Computed values

| Compound | Space group | Case | Theory | Electron band mass [mₑ] |
|---|---|---|---|---|
| Na2SiMoN4 | I-4 | +1.5% biaxial strain in the (001) plane | DFT (PBEsol) | 2.08 |